DFT results

the fcc Rh(111) / 3 atomic planes of N-terminated rock-salt TiN(111) / fcc Rh(111) junction, listed from the bottom up, matched at 9:7:9 surface cells, strained by up to 1.2%, each crystal's close-packed rows turned from the last one's by 19° then 19°, the two leads aligned / DFT (r2SCAN) (remark: an idealized interface) / σ_Bader(Rh, bottom): 4.1 e/nm² / total Bader net charge of the TiN divided by cross-sectional area: -8.1 e/nm² / net charge per unit area of the top Rh from Bader analysis: 4.0 e/nm²